Simulation summary

crystal; space group; method; formation energy [eV per atom]; experiment
Sc6AsS3; No. 12; r²SCAN; -1.56; -
Fe3Al2Si3O12 garnet; -; r2SCAN+U; -2.71; formation enthalpy = -1267.2 kcal/mol (almandine)